- Ag-Pb compound AgPb₃ in Fm-3m, No. 225: SevenNet-l3i5 (machine-learned potential) (remark: doubtful: the cell and its end members may not have kept one structure) alloy formation energy referenced to the Im-3m phases of lead and silver 54.52 meV/atom